1. an O vacancy near the interface of SiO2 on the polar faces of 4H-SiC, 3.5 Å into the amorphous SiO2 from interface 1, the Si face, (0001), of 4H-SiC against SiO2, total charge 0, reaction: Si-Si + a free H atom → Si• + H-Si, or a bridge of H: RPBE (remark: one path at one site in one model; not checked against measurements) E_TS vs. neutral site + free H atom 0.62 eV